{"compound": "baddeleyite-type hafnium oxide", "system": "Lu_Hf center, total magnetic moment 2 μB for q = +1 and 1 μB for q = 0", "method": "DD-r2SCAN + one-dimensional multiphonon theory with HSE06 coupling", "remark": "the same atoms are lower as another defect; the host also self-traps holes; from an extrapolated curve; near or past the s-wave limit, so it only shows fast capture; such values missed their lab check badly, and real capture can be far faster", "direct multiphonon hole capture cross-section at room temperature, charge state 0 [cm²]": 1.4e-14}